Computed values

compound	symmetry	theory	average volume per atom [A^3/atom]
MgIn2O4	R3m	r2SCAN	12.7
tetragonal barium calcium antimonide BaCaSb	I4/mmm	r2SCAN+SOC	37.8